La2NiAgGe4 in No. 38 | mBEEF (remark: doubtful: it includes the strain energy of another functional's geometry) | energy of formation -0.70 eV per atom
MnPt5 in No. 65 | MACE-MPA-0 (machine-learned potential) | energy of formation -0.26 eV per atom
Ba3AlO4F in No. 140 | r2SCAN | energy of formation -3.32 eV per atom
ordered Cd0.75Mg0.25S0.75Te0.25 in No. 38 | PBEsol | energy of formation -0.61 eV per atom
Mn2PtPdNi2 in No. 123 | PBEsol | energy of formation -0.02 eV per atom
TiTaNiAl5 in No. 3 | LDA (remark: doubtful: it includes the strain energy of another functional's geometry) | energy of formation -0.31 eV per atom
ordered Mg0.5Zn0.5In2Se4 in No. 160 | SOGGA (remark: doubtful: it includes the strain energy of another functional's geometry) | energy of formation -0.55 eV per atom
KNp2Se6 in No. 71 | LDA (remark: doubtful: it includes the strain energy of another functional's geometry) | energy of formation -0.88 eV per atom
Ba2LiAg3In4 in P-4m2 | MS-PBEl | energy of formation -0.34 eV per atom
Ba2LuGaAu2Te6 in No. 12 | LDA (remark: doubtful: it includes the strain energy of another functional's geometry) | energy of formation -0.90 eV per atom
Ti3Sn in No. 221 | r2SCAN | energy of formation -0.30 eV per atom
TaP in Cmcm | PBEsol | energy of formation -0.72 eV per atom